Calculated properties

| Formula | System | Method | Remark | Tilt of the tails from the surface normal [degrees] |
|---|---|---|---|---|
| clean rutile TiO2 (110) surface | ordered monolayer of the thiol C10H5F17S (R-SH → RS* + H*, R = 1H,1H,2H,2H-perfluorodecyl, H* on a surface anion), 1-molecule cell, 2.61 molecules/nm² | rev-vdW-DF2 | this kind of calculation missed its lab check; sensitive to the slab's thickness; such tilts were far too large | 49 |
| clean rutile GeO2 (110) surface | ordered monolayer of the thiol C6H6S (R-SH → RS* + H*, R = phenyl, H* on a surface anion), 1-molecule cell, 2.8 molecules/nm² | rev-vdW-DF2 | this kind of calculation missed its lab check; sensitive to the slab's thickness; such tilts were far too large | 52 |
| bare Re(0001) | ordered monolayer of the thiol C10H5F17S (R-SH → RS* + ½ H2, R = 1H,1H,2H,2H-perfluorodecyl), 3.81 molecules per nm², 1 per cell | rev-vdW-DF2 | this kind of calculation missed its lab check; such tilts were far too large | 13 |
| bare Pt(111) | ordered monolayer of the amine C8H19N (R-NH2 → RNH2*, R = octyl), 5 molecules per nm², 1 per cell | rev-vdW-DF2 | this kind of calculation missed its lab check; such tilts were far too large | 30 |
| pristine TiN(100) | ordered monolayer of the carboxylic acid C12H22O2 (R-COOH → RCOO* + ½ H2, R = undec-10-enyl), 1-molecule cell, 3.74 molecules/nm² | rev-vdW-DF2 | this kind of calculation missed its lab check; such tilts were far too large | 49 |
| bare RuO2(110) | ordered monolayer of the carboxylic acid C5H10O2 (R-COOH → RCOO* + H*, R = butyl, H* on a surface anion), 2.55 molecules per nm², 1 per cell | rev-vdW-DF2 | this kind of calculation missed its lab check; r2SCAN+rVV10's magnetism here may be an artefact; such tilts were far too large; without spin, though the layer may be magnetic | 88 |
| clean rutile SnO2 (110) surface | ordered monolayer of the sulfonic acid C4H10O3S (R-SO3H → RSO3* + H*, R = butyl, H* on a surface anion), 1-molecule cell, 2.33 molecules/nm² | rev-vdW-DF2 | this kind of calculation missed its lab check; sensitive to the slab's thickness; such tilts were far too large | 89 |
| pristine AlN(10-10) | ordered monolayer of the amine C12H27N (R-NH2 → RNH2*, R = dodecyl), 1-molecule cell, 3.24 molecules/nm² | rev-vdW-DF2 | this kind of calculation missed its lab check; such tilts were far too large; protons moved, so the layer isn't quite the equation's product | 55 |